At the hybrid DFT (HSE06) level, a Pd atom occupying a Hf lattice site (Pd_Hf) in HfO₂ (hafnium oxide) (#29) shows a Pd–O nearest-neighbour bond length for charge +2 of 1.92 Å, a Pd dopant offset from the lattice site at q = +2 of 0.50 Å, a Pd–O nearest-neighbour bond length for charge +1 of 1.94 Å, a Pd dopant offset from the lattice site at q = +1 of 0.37 Å, a Pd–O nearest-neighbour bond length for charge 0 of 1.96 Å and a Pd dopant offset from the lattice site at q = 0 of 0.33 Å.